According to evGW0@r2SCAN, a neutral As vacancy (VAs) (site 2 of 2) in Sr₃Ga₂As₄ (C2/c, #15) (36-atom simulation cell) has a computed gap between filled and empty levels of 0.400 eV.
According to DFT (LDA), a P-on-C substitution (PC) (next to 1 H) in ZnC₄H₂O₄ (C2/c, #15) (with 12.5% phosphorus) has a computed gap between filled and empty levels of 0.323 eV.
According to r2SCAN+rVV10, an In-on-Sn substitution (InSn) (site 2 of 4) in Pb₂Sn₄Se₅Te (P3m1, #156) (on 1 of 12 sublattice sites) (remark: doubtful: the moment doesn't fit the electron count, so bands are partly filled on this k-mesh) has a computed gap between filled and empty levels of 0.000 eV.
According to DFT (LDA), a neutral Hg vacancy (VHg) (next to 2 S and 2 Se) in Hg₃S₂Se (Cm, #8) (36-atom simulation cell) has a computed gap between filled and empty levels of 0.000 eV.